Computed values

Task: estimate the PW91 result for ZnCd3Se4 (Pc) (remark: doubtful: it includes the strain energy of another functional's geometry).
Answer: E_form -0.65 eV per atom

Task: estimate the r2SCAN+D3(BJ) result for SnGeSe4 (P2/m) (remark: doubtful: it includes the strain energy of another functional's geometry).
Answer: E_form -0.29 eV per atom

Q: What does r²SCAN give for Hf3Ge2 (P4/mbm) (remark: doubtful: it includes the strain energy of another functional's geometry)?
A: The E_form is -0.75 eV per atom.

Task: estimate the PET-OMat-S (machine-learned potential) result for In6P5As (C222).
Answer: E_form -0.23 eV per atom

Task: estimate the GGA-PBEsol result for CaPd2As2 (I4/mmm).
Answer: E_form -0.75 eV per atom

Task: estimate the PBE+D3(BJ) result for Pt2Se3Te (P3m1).
Answer: E_form -0.37 eV per atom

Task: estimate the PBE+D3 result for NaGeN (P63mc) (remark: doubtful: it includes the strain energy of another functional's geometry).
Answer: E_form -0.28 eV per atom

Task: estimate the SevenNet-0 (machine-learned potential) result for ZnGeO3 (C2/m).
Answer: E_form -1.58 eV per atom

Q: What does PET-OMat-S (machine-learned potential) give for Zn2Co3 (P3m1)?
A: The E_form is 0.03 eV per atom.

Task: estimate the SevenNet-0 (machine-learned potential) result for Ga3NO3 (P6_3/m).
Answer: E_form -1.43 eV per atom

Task: estimate the PET-OMat-S+D3(BJ) (machine-learned potential) result for Ga2TeSe (P6_3mc).
Answer: E_form -0.41 eV per atom

Task: estimate the GGA-PBE result for MoHf (Cmmm).
Answer: E_form 0.10 eV per atom

Q: What does DFT-LDA give for cotunnite-type ThS2 (remark: doubtful: it includes the strain energy of another functional's geometry)?
A: The E_form is -2.19 eV per atom.
Experiment gives it a formation enthalpy of -626.3 kJ/mol (298 K).

Task: estimate the optB86b-vdW result for Ni3Pd2Pt2IrSi4 (Pm) (remark: doubtful: it includes the strain energy of another functional's geometry).
Answer: E_form -0.57 eV per atom

Q: What does MACE-MPA-0 (machine-learned potential) give for Nb3Ta (Fm-3m)?
A: The E_form is 0.00 eV per atom.

Task: estimate the r²SCAN result for Sn3SiSSe7 (P1).
Answer: E_form -0.43 eV per atom